Computed values

* Cu(111) under a methylated silica monolayer that faces it with 2 metal-bound oxygens and 2 hydroxyl groups per Si8O12 cell, a model of a low-k dielectric: RPBE+D4 (remark: not checked against measurements; an idealized interface; its dispersion energy is unsure) energy gained as the hydroxylated monolayer bonds to the metal and releases H2 (positive if favorable) 0.388 J/m²